Relaxed structures from a DFT study of Cr on Zn's site in Zn4SeS3 (P-43m)

They can include metastable forms and reference structures, such as a clean host or a free molecule. Learned potentials proposed many of the starting structures, and made any amorphous part.

A periodic cell (CrS36Se12Zn47, charge -1, atomic moments summing to 3.8 μB), relaxed in r2SCAN:
96
Lattice="5.4591 10.9182 5.4591 5.4591 5.4591 -10.9182 -5.4591 10.9182 -5.4591" pbc="T T T"
Zn 1.407 14.959 -12.313
Zn 4.032 17.757 -12.343
S 2.725 8.199 -10.926
Se 0.001 10.928 -10.918
Se 5.465 10.913 -10.91
S 2.737 13.629 -10.905
Se -0.005 16.382 -10.931
S 2.723 19.107 -10.924
Zn 4.041 9.534 -9.501
Zn 1.41 12.324 -9.511
Zn 6.862 12.314 -9.513
Zn -1.397 14.987 -9.531
Zn 4.058 14.979 -9.529
Zn 1.396 17.773 -9.53
Zn 4.046 20.432 -9.535
S 2.708 10.939 -8.172
S 0.014 13.659 -8.217
S 5.458 13.655 -8.188
S 2.728 16.381 -8.191
S 8.192 16.383 -8.183
S 5.456 19.113 -8.198
S 2.725 21.835 -8.189
S 5.448 24.564 -8.192
S 5.365 8.252 -8.134
Zn 4.04 6.882 -6.859
Zn 1.386 9.526 -6.856
Zn 6.835 9.503 -6.878
Zn -1.396 12.343 -6.877
Zn 4.062 12.321 -6.853
Zn 1.389 14.982 -6.867
Zn 6.861 14.984 -6.86
Zn 4.059 17.78 -6.868
Zn 1.389 20.436 -6.866
Zn 6.853 20.438 -6.864
Zn 4.055 23.241 -6.866
S -2.671 13.715 -5.554
Se -0.001 5.469 -5.457
Se -0.015 10.922 -5.463
S 2.719 13.649 -5.462
S 8.186 13.651 -5.461
Se 0.017 16.394 -5.459
Se 5.456 16.384 -5.458
S 2.73 19.11 -5.467
S 2.701 8.199 -5.447
Se 5.457 10.933 -5.441
Se -5.429 10.951 -5.429
Zn 4.049 9.521 -4.07
Zn 1.386 12.313 -4.061
Zn 6.863 12.327 -4.056
Zn -1.417 14.962 -4.081
Zn 4.05 14.976 -4.07
Zn 9.544 15.012 -4.095
Zn 1.402 17.787 -4.054
Zn 6.873 17.783 -4.058
Zn 4.052 20.445 -4.066
Zn 1.407 6.865 -4.049
Zn -1.395 9.498 -4.049
Cr -3.933 12.444 -3.94
S -0.006 2.741 -2.731
S -2.73 5.465 -2.729
S 2.747 5.483 -2.75
S 0.013 8.169 -2.72
S 5.456 8.192 -2.738
S -2.675 10.82 -2.674
S 2.725 10.921 -2.73
S -0.007 13.646 -2.734
S 5.449 13.65 -2.729
S 2.728 16.375 -2.733
S 8.182 16.374 -2.729
S -0.001 19.111 -2.73
S 5.454 19.109 -2.737
S 2.731 21.836 -2.734
Zn 1.418 4.079 -1.415
Zn -1.387 6.852 -1.386
Zn 4.065 6.864 -1.394
Zn 1.39 9.518 -1.399
Zn 4.048 12.32 -1.399
Zn 1.382 14.973 -1.412
Zn 6.851 14.984 -1.406
Zn -1.418 17.778 -1.417
Zn 4.05 17.781 -1.404
Zn 1.366 20.473 -1.374
S 2.73 8.196 0.004
Se 0.008 10.922 0.008
Se 5.459 10.926 -0.002
S 2.719 13.654 -0.002
S 8.18 13.651 -0.003
Se -0.007 16.382 -0.006
S 2.725 19.105 -0.01
Zn 4.058 9.526 1.405
Zn 1.406 12.31 1.407
Zn 6.86 12.325 1.416
Zn 4.054 14.979 1.395
Zn 1.399 17.785 1.4
S 2.725 5.454 2.725
Zn 4.093 12.296 4.093

A periodic cell (CrS36Se12Zn47, charge +1, atomic moments summing to 2.6 μB), relaxed in r2SCAN:
96
Lattice="5.4591 10.9182 5.4591 5.4591 5.4591 -10.9182 -5.4591 10.9182 -5.4591" pbc="T T T"
Se 0.062 16.445 -16.312
Zn 1.369 14.974 -12.322
S 2.736 13.654 -10.951
Se -0.002 16.369 -10.901
S 2.731 19.101 -10.909
Zn 1.41 12.311 -9.556
Zn 4.025 9.514 -9.532
Zn -1.415 14.96 -9.525
Zn 4.051 14.973 -9.531
Zn 1.403 17.773 -9.503
Zn 4.066 20.439 -9.514
Zn 6.868 23.226 -9.507
S 2.724 10.914 -8.197
S 5.46 13.647 -8.199
S 0.029 13.65 -8.221
S 2.729 16.368 -8.191
S 5.456 19.094 -8.194
S 2.724 21.83 -8.193
S 5.456 24.563 -8.193
S 5.397 8.144 -8.123
Zn 1.393 9.503 -6.874
Zn -1.317 12.263 -6.942
Zn 4.057 12.317 -6.874
Zn 1.401 14.979 -6.859
Zn 6.85 14.974 -6.863
Zn 4.053 17.768 -6.863
Zn 9.506 17.801 -6.866
Zn 1.391 20.425 -6.869
Zn 6.841 20.427 -6.87
Zn 4.047 23.222 -6.865
Zn 3.976 6.806 -6.777
Zn 6.874 9.528 -6.822
Se 0.02 10.911 -5.46
Se 5.457 10.927 -5.461
S -2.657 13.598 -5.516
S 2.727 13.641 -5.468
S 8.21 13.671 -5.456
Se 0.002 16.381 -5.454
Se 5.447 16.367 -5.463
S 2.72 19.095 -5.466
S 8.174 19.095 -5.459
Se 5.453 21.829 -5.468
S 2.699 8.193 -5.43
Zn -1.399 9.511 -4.09
Zn 4.06 9.521 -4.058
Zn 1.419 12.314 -4.055
Zn 6.875 12.325 -4.057
Cr -4.047 12.473 -4.05
Zn 4.049 14.967 -4.068
Zn 6.833 17.762 -4.061
Zn 4.057 20.416 -4.081
Zn 1.375 6.852 -4.041
Zn -1.36 14.983 -4.036
Zn 9.515 14.988 -4.025
Zn 1.403 17.785 -4.041
S -2.784 10.977 -2.794
S 2.728 5.451 -2.725
S -0.028 8.193 -2.723
S 5.451 8.18 -2.733
S 2.731 10.911 -2.725
S 0.02 13.645 -2.721
S 5.454 13.637 -2.738
S -2.721 16.365 -2.722
S 2.732 16.377 -2.732
S 8.165 16.369 -2.724
S 0.006 19.131 -2.705
S 5.45 19.099 -2.732
S 2.736 21.825 -2.747
Zn 1.386 4.053 -1.429
Zn -1.398 6.826 -1.4
Zn 4.055 6.856 -1.394
Zn 1.39 9.515 -1.407
Zn -1.383 12.342 -1.387
Zn 4.064 12.308 -1.398
Zn 1.418 14.988 -1.388
Zn 6.838 14.957 -1.4
Zn -1.383 17.774 -1.384
Zn 4.064 17.762 -1.399
Zn 1.434 20.446 -1.395
Se 0.01 5.433 0.012
S 2.721 8.187 0.001
Se -0.007 10.917 -0.006
Se 5.461 10.908 -0.006
S 2.729 13.634 0
S 8.183 13.638 -0.007
Se 0.01 16.373 0.01
Se 5.458 16.369 0.005
S 2.726 19.099 0.001
Zn 1.409 6.854 1.408
Zn 4.058 9.514 1.392
Zn 1.408 12.312 1.408
Zn 6.859 12.302 1.385
Zn 4.049 14.967 1.386
S 2.746 10.914 2.745
S 5.459 13.634 2.721
S 2.73 16.358 2.731

A periodic cell (CrS18Se6Zn23, charge +2, net moment 2 μB), relaxed in HSE06:
48
Lattice="-5.4591 -5.4591 5.4591 -5.4591 5.4591 5.4591 -5.4591 0 -10.9182" pbc="T T T"
Zn -6.895 -1.426 -9.464
Zn -6.898 1.328 -6.821
Se -10.915 0.008 -5.459
S -8.182 2.724 -5.471
Se -10.851 -5.393 -5.393
S -8.241 -2.796 -5.393
Se -5.463 -0.008 -5.446
Zn -9.516 1.389 -4.059
Cr -9.496 -4.052 -4.049
Zn -6.826 -1.375 -3.987
S -10.846 -2.803 -2.794
S -8.186 0.011 -2.727
S -2.709 0.003 -2.702
S -10.925 2.726 -2.725
S -5.474 2.74 -2.728
Zn -6.812 -3.994 -1.363
Zn -14.926 -1.424 -1.435
Zn -9.445 -1.381 -1.37
Zn -4.058 -1.383 -1.385
Zn -12.284 1.328 -1.449
Zn -6.845 1.406 -1.384
Zn -9.569 4.019 -1.356
S -8.197 -2.748 0.015
Se -10.905 -0.008 -0.017
Se -5.464 -0.002 0.007
S -8.18 2.751 -0.013
Zn -12.269 -1.441 1.341
Zn -9.519 -4.065 1.436
Zn -6.861 -1.39 1.398
Zn -9.486 1.399 1.391
Zn -4.101 1.408 1.41
Zn -6.858 4.08 1.401
S -5.451 -2.749 2.712
S -8.18 0.002 2.728
S -2.747 -0.011 2.738
S -13.706 0.064 2.665
S -10.893 2.724 2.721
S -5.465 2.763 2.754
Zn -6.897 -3.99 4.029
Zn -9.52 -1.385 4.043
Zn -4.137 -1.38 4.023
Zn -6.864 1.406 4.051
Se -10.928 -0.005 5.438
S -8.213 -2.739 5.465
S -8.16 2.756 5.456
Zn -6.892 -1.38 6.78
Zn -9.517 1.405 6.811
S -8.187 -0.011 8.161

A periodic cell (CrS18Se6Zn23, charge +1, net moment 3 μB), relaxed in HSE06 with forces of up to 0.17 eV/Å left:
48
Lattice="-5.4591 -5.4591 5.4591 -5.4591 5.4591 5.4591 -5.4591 0 -10.9182" pbc="T T T"
Zn -6.86 -1.386 -9.493
Zn -6.939 1.349 -6.785
S -8.126 -2.801 -5.508
Se -10.912 -0.032 -5.451
Se -5.463 -0.012 -5.453
Se -10.847 -5.376 -5.38
S -8.215 2.739 -5.436
Zn -9.519 1.377 -4.057
Cr -9.505 -3.916 -4.039
Zn -6.827 -1.414 -4.037
S -10.986 -2.787 -2.68
S -8.193 -0.031 -2.739
S -2.71 0.007 -2.712
S -10.895 2.742 -2.749
S -5.475 2.737 -2.74
Zn -12.243 1.344 -1.48
Zn -6.843 -4.035 -1.397
Zn -14.961 -1.382 -1.392
Zn -9.496 -1.419 -1.383
Zn -4.05 -1.389 -1.39
Zn -6.859 1.389 -1.409
Zn -9.529 4.07 -1.401
S -8.187 -2.749 0.01
Se -10.892 -0.008 -0.013
Se -5.46 0.003 -0.001
S -8.18 2.746 -0.028
Zn -9.521 -4.066 1.416
Zn -12.3 -1.398 1.371
Zn -6.859 -1.392 1.396
Zn -9.49 1.404 1.387
Zn -4.086 1.402 1.416
Zn -6.858 4.065 1.4
S -5.463 -2.749 2.714
S -8.18 0.005 2.731
S -2.748 -0.017 2.745
S -13.695 0.066 2.651
S -10.893 2.72 2.73
S -5.458 2.754 2.756
Zn -9.524 -1.394 4.044
Zn -4.088 -1.424 4.043
Zn -6.867 -4.031 4.06
Zn -6.848 1.393 4.069
Se -10.928 -0.001 5.443
S -8.213 -2.741 5.458
S -8.159 2.749 5.464
Zn -6.895 -1.407 6.829
Zn -9.516 1.405 6.83
S -8.192 -0.007 8.171

A periodic cell (CrS18Se6Zn23, net moment 4 μB), relaxed in HSE06:
48
Lattice="-5.4591 -5.4591 5.4591 -5.4591 5.4591 5.4591 -5.4591 0 -10.9182" pbc="T T T"
Zn -6.837 -1.359 -9.528
Zn -6.921 1.378 -6.8
S -8.121 -2.746 -5.557
Se -10.912 -0.026 -5.452
Se -5.462 -0.013 -5.459
S -8.216 2.747 -5.435
Zn -6.847 -1.425 -4.074
Zn -9.518 1.384 -4.059
Cr -9.5 -3.956 -4.048
S -2.744 -0.011 -2.752
S -10.889 2.751 -2.755
S -11.011 -2.75 -2.669
S -8.195 -0.036 -2.738
S -5.457 2.725 -2.736
Zn -12.247 1.377 -1.458
Zn -6.828 -4.058 -1.363
Zn -14.987 -1.364 -1.384
Zn -9.535 -1.424 -1.395
Zn -4.051 -1.401 -1.394
Zn -6.865 1.385 -1.416
Zn -9.497 4.069 -1.397
S -8.189 -2.728 0.005
Se -10.901 -0.009 0.007
Se -5.464 -0.002 -0.009
S -8.18 2.717 -0.003
Zn -9.528 -4.063 1.39
Zn -12.316 -1.388 1.414
Zn -6.86 -1.393 1.398
Zn -9.513 1.401 1.403
Zn -4.073 1.404 1.396
Zn -6.853 4.046 1.402
S -5.462 -2.732 2.718
S -8.19 -0.001 2.731
S -2.739 0.006 2.722
S -10.911 2.727 2.739
S -13.597 0.003 2.778
S -5.452 2.731 2.751
Zn -6.892 -4.05 4.021
Zn -4.058 -1.409 4.04
Zn -9.524 -1.403 4.057
Zn -6.85 1.387 4.072
Se -5.472 -5.38 5.439
S -8.199 -2.737 5.453
Se -10.901 -0.011 5.479
S -8.164 2.74 5.466
Zn -6.878 -1.412 6.859
Zn -9.506 1.409 6.857
S -8.185 0.006 8.184

A periodic cell (CrS18Se6Zn23, charge -1, net moment 5 μB), relaxed in HSE06:
48
Lattice="-5.4591 -5.4591 5.4591 -5.4591 5.4591 5.4591 -5.4591 0 -10.9182" pbc="T T T"
Zn -6.869 1.411 -6.857
S -8.135 -2.664 -5.558
Se -5.445 0 -5.475
S -8.21 2.729 -5.457
Se -10.885 -5.426 -5.431
Zn -6.873 -1.409 -4.093
Zn -9.519 1.396 -4.065
Cr -9.388 -3.944 -3.934
S -10.911 2.728 -2.754
S -11.013 -2.668 -2.681
S -5.468 -2.724 -2.729
S -8.193 -0.011 -2.734
S -2.729 -0.007 -2.739
S -5.431 2.7 -2.729
Zn -6.881 -4.082 -1.424
Zn -9.552 -1.411 -1.417
Zn -4.059 -1.404 -1.405
Zn -12.309 1.413 -1.41
Zn -6.866 1.391 -1.411
Zn -9.51 4.032 -1.394
S -8.188 -2.728 -0.014
Se -10.926 0.001 0.012
Se -5.463 -0.004 -0.007
S -8.182 2.696 0.027
Zn -9.505 -4.073 1.379
Zn -12.31 -1.426 1.404
Zn -6.867 -1.404 1.392
Zn -9.538 1.39 1.414
Zn -4.048 1.405 1.38
Zn -6.85 4.051 1.399
S -5.478 -2.722 2.728
S -8.19 -0.004 2.732
S -2.725 0.015 2.701
S -5.454 2.711 2.72
S -13.584 -0.109 2.792
Zn -4.046 -1.382 4.034
Zn -6.832 -4.099 4.083
Zn -9.526 -1.403 4.062
Zn -6.856 1.397 4.066
Zn -4.094 4.085 4.083
S -8.183 -2.728 5.441
Se -10.915 0.004 5.467
Se -5.461 -0.007 5.454
S -8.198 2.722 5.461
Zn -6.83 4.087 6.821
Zn -6.882 -1.383 6.871
Zn -9.53 1.407 6.874
S -8.209 0.017 8.196

A periodic cell (CrS18Se6Zn23, charge +4), relaxed in HSE06:
48
Lattice="-5.4591 -5.4591 5.4591 -5.4591 5.4591 5.4591 -5.4591 0 -10.9182" pbc="T T T"
Zn -6.985 1.263 -6.752
Se -5.457 0.008 -5.453
S -8.199 2.744 -5.46
Se -10.894 0.008 -5.44
Se -10.764 -5.318 -5.313
S -8.314 -2.87 -5.294
Cr -9.497 -4.069 -4.053
Zn -9.512 1.399 -4.048
Zn -6.762 -1.31 -3.904
S -10.725 -2.887 -2.863
S -8.184 0.035 -2.726
S -2.72 -0.009 -2.706
S -10.922 2.748 -2.741
S -5.465 2.734 -2.715
Zn -12.218 1.264 -1.52
Zn -4.057 -1.376 -1.38
Zn -6.83 1.412 -1.37
Zn -6.741 -3.918 -1.307
Zn -9.347 -1.31 -1.291
Zn -9.611 3.953 -1.287
S -8.196 -2.762 0.034
Se -10.894 0.013 -0.003
Se -5.472 -0.018 0.007
S -8.16 2.749 -0.009
Zn -12.194 -1.5 1.299
Zn -6.862 -1.385 1.406
Zn -9.442 1.404 1.406
Zn -4.149 1.41 1.398
Zn -6.863 4.093 1.399
Zn -9.52 -4.064 1.456
Zn -1.533 -1.502 1.504
S -13.767 0.142 2.596
S -5.443 -2.778 2.709
S -8.167 -0.007 2.738
S -2.76 0.003 2.715
S -10.871 2.72 2.709
S -5.49 2.76 2.752
Zn -6.994 -3.924 3.942
Zn -9.516 -1.38 4.031
Zn -4.21 -1.327 3.95
Zn -6.865 1.395 4.05
Se -10.932 -0.024 5.422
S -8.165 2.745 5.438
S -8.224 -2.76 5.478
Zn -6.98 -1.305 6.697
Zn -9.535 1.403 6.768
S -8.213 0.008 8.157
Zn -9.416 -1.503 9.392

A periodic cell (CrS18Se6Zn23, charge +4), relaxed in HSE06 with forces of up to 0.11 eV/Å left:
48
Lattice="-5.4591 -5.4591 5.4591 -5.4591 5.4591 5.4591 -5.4591 0 -10.9182" pbc="T T T"
Zn -6.878 -1.415 -9.467
Zn -6.91 1.349 -6.843
Se -10.895 -0.004 -5.451
Se -5.483 -0.015 -5.452
S -8.172 2.726 -5.466
Se -10.858 -5.381 -5.406
S -8.244 -2.802 -5.408
Cr -9.503 -4.044 -4.046
Zn -6.832 -1.405 -4.004
Zn -9.499 1.436 -4.046
S -10.869 -2.803 -2.791
S -8.19 -0.017 -2.729
S -2.705 0.011 -2.716
S -10.93 2.722 -2.725
S -5.466 2.728 -2.725
Zn -6.857 -4.014 -1.389
Zn -14.914 -1.397 -1.405
Zn -9.479 -1.406 -1.385
Zn -4.042 -1.401 -1.392
Zn -12.28 1.336 -1.433
Zn -6.905 1.431 -1.42
Zn -9.579 4.042 -1.375
S -8.21 -2.756 0.002
Se -10.881 -0.011 -0.013
Se -5.466 -0.009 0.007
S -8.172 2.771 -0.016
Zn -12.279 -1.427 1.347
Zn -9.53 -4.073 1.423
Zn -6.914 -1.433 1.411
Zn -9.49 1.401 1.404
Zn -4.077 1.434 1.408
Zn -6.875 4.052 1.442
S -5.443 -2.731 2.697
S -8.166 0.013 2.739
S -2.754 -0.017 2.723
S -13.717 0.056 2.664
S -10.883 2.719 2.737
S -5.442 2.777 2.748
Zn -6.876 -3.994 4.038
Zn -9.511 -1.42 4.044
Zn -4.105 -1.393 4.034
Zn -6.845 1.43 4.068
Se -10.911 0.005 5.418
S -8.195 -2.734 5.457
S -8.159 2.751 5.454
Zn -6.889 -1.379 6.801
Zn -9.497 1.403 6.845
S -8.179 -0.008 8.171

A periodic cell (CrS18Se6Zn23, charge -2, net moment 4 μB), relaxed in HSE06:
48
Lattice="-5.4591 -5.4591 5.4591 -5.4591 5.4591 5.4591 -5.4591 0 -10.9182" pbc="T T T"
Zn -6.814 -1.363 -9.511
Zn -9.487 -1.43 -6.823
Zn -6.905 1.374 -6.847
S -8.113 -2.713 -5.503
Se -10.923 0.001 -5.453
Se -5.397 0.028 -5.493
S -8.22 2.711 -5.472
Se -10.836 -5.368 -5.337
Zn -6.824 -1.391 -4.092
Zn -9.527 1.422 -4.039
Cr -9.354 -3.897 -3.711
S -8.137 0.06 -2.771
S -11.183 -2.681 -2.745
S -2.688 -0.035 -2.669
S -10.941 2.706 -2.712
S -5.427 2.694 -2.709
Zn -7.367 -3.671 -1.867
Zn -9.173 -1.869 -1.832
Zn -4.048 -1.426 -1.373
Zn -6.861 1.419 -1.382
Zn -9.488 3.994 -1.39
Zn -15.009 -1.344 -1.344
Zn -12.276 1.329 -1.339
Se -10.775 -0.133 -0.141
Se -5.464 -0.013 0.026
S -8.176 2.697 0.059
S -8.155 -2.707 0.21
Zn -12.197 -1.448 1.293
Zn -9.569 1.312 1.36
Zn -4.069 1.416 1.411
Zn -6.806 4.116 1.352
Zn -9.471 -4.091 1.463
Zn -6.848 -1.371 1.511
S -13.56 -0.264 2.706
S -2.763 -0.016 2.722
S -10.847 2.747 2.69
S -5.457 2.762 2.745
S -5.45 -2.735 2.792
S -8.2 0.031 2.793
Zn -6.83 -4.084 4.137
Zn -9.611 -1.335 4.107
Zn -6.858 1.434 4.082
S -8.247 -2.714 5.434
Se -11.045 0.129 5.357
S -8.179 2.737 5.51
Zn -6.976 -1.335 6.833
Zn -9.609 1.372 6.826
S -8.255 0.048 8.198

A periodic cell (CrS18Se6Zn23, charge -4, net moment 4 μB), relaxed in HSE06:
48
Lattice="-5.4591 -5.4591 5.4591 -5.4591 5.4591 5.4591 -5.4591 0 -10.9182" pbc="T T T"
Zn -6.789 -1.323 -9.531
Zn -6.8 1.346 -6.819
S -8.078 -2.739 -5.78
Se -10.879 -0.002 -5.455
S -8.191 2.731 -5.534
Se -10.814 -5.367 -5.381
Se -5.565 -0.116 -5.352
Zn -9.496 1.509 -4.061
Zn -4.105 1.302 -4.041
Cr -9.164 -3.737 -3.846
Zn -7.3 -1.787 -3.7
S -11.141 -2.72 -2.776
S -2.712 -0.02 -2.659
S -8.202 0.26 -2.674
S -10.92 2.764 -2.741
Zn -9.141 -1.878 -1.851
Zn -7.396 -3.677 -1.818
Zn -12.214 1.278 -1.447
Zn -6.873 1.533 -1.35
Zn -4.025 -1.431 -1.345
Zn -9.538 4.093 -1.34
Se -10.758 -0.139 -0.129
Se -5.492 -0.005 0.02
S -8.189 2.767 0.107
S -8.191 -2.734 0.293
Zn -12.219 -1.433 1.307
Zn -9.56 1.331 1.367
Zn -4.066 1.419 1.367
Zn -6.814 4.138 1.398
Zn -6.877 -1.391 1.534
S -13.587 -0.263 2.697
S -2.73 0.046 2.68
S -5.448 2.742 2.729
S -10.867 -2.738 2.754
S -5.442 -2.741 2.762
S -8.176 0.055 2.812
S -10.749 2.685 2.784
Zn -4.009 -1.393 4.002
Zn -6.805 -4.105 4.105
Zn -9.596 -1.316 4.091
Zn -6.84 1.438 4.116
S -8.236 -2.731 5.377
Se -11.045 0.116 5.375
S -8.16 2.739 5.552
Zn -6.932 -1.405 6.802
Zn -9.588 1.358 6.83
S -8.228 -0.013 8.129
Zn -9.546 -1.342 9.543

A periodic cell (CrS18Se6Zn23, charge -3, net moment 5 μB), relaxed in HSE06:
48
Lattice="-5.4591 -5.4591 5.4591 -5.4591 5.4591 5.4591 -5.4591 0 -10.9182" pbc="T T T"
Zn -6.818 -1.34 -9.534
Zn -6.827 1.343 -6.776
S -8.116 -2.698 -5.673
S -8.193 2.771 -5.502
Se -10.858 -5.394 -5.404
Se -10.896 0.008 -5.441
Se -5.584 -0.129 -5.323
Zn -9.525 1.54 -4.07
Zn -4.123 1.298 -4.048
Cr -9.298 -3.866 -3.866
Zn -7.276 -1.811 -3.667
S -11.123 -2.709 -2.697
S -2.698 -0.004 -2.696
S -8.197 0.24 -2.744
S -10.941 2.772 -2.721
Zn -7.314 -3.652 -1.853
Zn -9.126 -1.814 -1.84
Zn -3.997 -1.42 -1.378
Zn -12.225 1.332 -1.382
Zn -6.855 1.508 -1.396
Zn -9.559 4.073 -1.3
Se -10.775 -0.127 -0.115
Se -5.472 -0.011 -0.023
S -8.166 2.736 0.072
S -8.212 -2.773 0.203
Zn -12.234 -1.385 1.347
Zn -9.509 1.303 1.347
Zn -6.855 -1.416 1.436
Zn -4.065 1.41 1.367
Zn -6.806 4.126 1.373
S -10.859 -2.722 2.742
S -5.446 -2.731 2.745
S -2.734 0.041 2.696
S -10.707 2.686 2.731
S -5.449 2.734 2.719
S -13.595 -0.227 2.784
S -8.148 -0.005 2.77
Zn -4.033 -1.373 4.026
Zn -6.818 -4.084 4.097
Zn -9.571 -1.327 4.104
Zn -6.841 1.415 4.081
S -8.205 -2.711 5.428
Se -11.026 0.111 5.365
S -8.163 2.72 5.515
Zn -9.581 1.354 6.822
Zn -6.909 -1.378 6.866
S -8.219 0.035 8.18
Zn -9.55 -1.344 9.534

A periodic cell (CrS18Se6Zn23, charge +4, net moment 4 μB), relaxed in HSE06:
48
Lattice="-5.4591 -5.4591 5.4591 -5.4591 5.4591 5.4591 -5.4591 0 -10.9182" pbc="T T T"
Zn -6.882 -1.423 -9.461
S -8.197 -0.017 -8.176
Zn -6.899 1.354 -6.823
S -8.188 2.717 -5.469
Se -10.856 -5.388 -5.395
S -8.236 -2.795 -5.394
Se -5.465 -0.011 -5.449
Cr -9.501 -4.049 -4.055
Zn -9.516 1.386 -4.054
Zn -6.834 -1.386 -3.994
S -10.852 -2.806 -2.796
S -8.184 -0.008 -2.727
S -2.71 0.015 -2.708
S -10.925 2.716 -2.727
S -5.479 2.743 -2.726
Zn -6.844 -4.01 -1.399
Zn -14.924 -1.415 -1.412
Zn -9.458 -1.396 -1.39
Zn -4.041 -1.397 -1.392
Zn -12.285 1.353 -1.442
Zn -6.882 1.405 -1.408
Zn -9.572 4.031 -1.376
S -8.181 -2.746 0.015
Se -10.899 -0.022 -0.013
Se -5.449 0.009 -0.001
S -8.173 2.758 -0.017
Zn -12.294 -1.439 1.341
Zn -9.523 -4.053 1.439
Zn -6.869 -1.41 1.42
Zn -9.49 1.414 1.383
Zn -4.08 1.424 1.444
Zn -6.875 4.072 1.412
S -5.44 -2.743 2.705
S -8.184 0.008 2.715
S -13.71 0.063 2.66
S -10.887 2.724 2.73
S -5.463 2.772 2.751
Zn -6.874 -3.992 4.041
Zn -9.519 -1.395 4.031
Zn -4.117 -1.385 4.038
Zn -6.861 1.408 4.062
Se -10.921 0.004 5.44
Se -5.467 -0.002 5.449
S -8.223 -2.74 5.452
S -8.161 2.754 5.456
Zn -6.891 -1.385 6.797
Zn -9.494 1.407 6.829
S -8.179 -0.019 8.176

A periodic cell (CrS18Se6Zn23, charge +2, net moment 2 μB), relaxed in DD-RSH-CAM:
48
Lattice="-5.4591 -5.4591 5.4591 -5.4591 5.4591 5.4591 -5.4591 0 -10.9182" pbc="T T T"
Zn -6.9 -1.429 -9.458
Zn -6.894 1.334 -6.823
Se -10.914 0.009 -5.457
S -8.18 2.725 -5.469
Se -10.871 -5.411 -5.413
S -8.234 -2.787 -5.394
Se -5.463 -0.006 -5.448
Cr -9.501 -4.058 -4.056
Zn -9.516 1.391 -4.06
Zn -6.821 -1.371 -3.986
S -10.845 -2.797 -2.788
S -8.187 0.013 -2.728
S -2.707 0 -2.699
S -10.924 2.726 -2.724
S -5.474 2.74 -2.727
Zn -6.809 -3.992 -1.36
Zn -14.919 -1.427 -1.44
Zn -9.446 -1.378 -1.366
Zn -4.062 -1.384 -1.386
Zn -12.286 1.331 -1.446
Zn -6.845 1.404 -1.384
Zn -9.567 4.023 -1.357
S -8.201 -2.751 0.018
Se -10.907 -0.006 -0.017
Se -5.465 -0.003 0.008
S -8.178 2.751 -0.015
Zn -12.269 -1.437 1.345
Zn -9.52 -4.068 1.44
Zn -6.862 -1.393 1.397
Zn -9.484 1.397 1.387
Zn -4.105 1.408 1.413
Zn -6.859 4.079 1.399
S -5.447 -2.75 2.708
S -8.18 0 2.728
S -2.748 -0.007 2.741
S -13.699 0.066 2.673
S -10.891 2.721 2.718
S -5.468 2.766 2.757
Zn -6.902 -3.982 4.025
Zn -9.519 -1.387 4.043
Zn -4.136 -1.38 4.025
Zn -6.864 1.402 4.052
Se -10.928 -0.009 5.436
S -8.216 -2.739 5.47
S -8.158 2.758 5.453
Zn -6.889 -1.381 6.783
Zn -9.516 1.404 6.805
S -8.186 -0.008 8.159

A periodic cell (CrS18Se6Zn23, charge +1, net moment 3 μB), relaxed in DD-RSH-CAM with forces of up to 0.22 eV/Å left:
48
Lattice="-5.4591 -5.4591 5.4591 -5.4591 5.4591 5.4591 -5.4591 0 -10.9182" pbc="T T T"
Zn -6.858 -1.384 -9.496
Zn -6.942 1.345 -6.781
S -8.123 -2.798 -5.513
Se -5.458 -0.009 -5.453
Se -10.845 -5.375 -5.38
Se -10.91 -0.034 -5.449
S -8.216 2.742 -5.435
Zn -9.519 1.377 -4.057
Cr -9.509 -3.911 -4.042
Zn -6.822 -1.412 -4.04
S -10.988 -2.783 -2.674
S -8.194 -0.034 -2.741
S -2.711 0.005 -2.712
S -10.894 2.745 -2.75
S -5.476 2.737 -2.738
Zn -12.24 1.34 -1.484
Zn -6.843 -4.04 -1.397
Zn -14.964 -1.381 -1.392
Zn -9.497 -1.416 -1.377
Zn -4.051 -1.39 -1.39
Zn -6.86 1.386 -1.41
Zn -9.526 4.071 -1.401
S -8.187 -2.751 0.01
Se -10.893 -0.006 -0.007
Se -5.461 0.002 -0.002
S -8.178 2.746 -0.029
Zn -9.52 -4.066 1.419
Zn -12.301 -1.396 1.374
Zn -6.858 -1.393 1.395
Zn -9.487 1.405 1.388
Zn -4.089 1.403 1.416
Zn -6.857 4.064 1.399
S -13.701 0.07 2.649
S -5.463 -2.75 2.714
S -8.179 0.004 2.731
S -2.75 -0.015 2.74
S -10.894 2.718 2.731
S -5.46 2.755 2.758
Zn -9.523 -1.395 4.045
Zn -4.087 -1.422 4.04
Zn -6.865 -4.036 4.061
Zn -6.847 1.391 4.07
Se -10.927 -0.004 5.444
S -8.213 -2.743 5.458
S -8.158 2.75 5.463
Zn -6.897 -1.407 6.83
Zn -9.517 1.407 6.826
S -8.196 -0.006 8.169
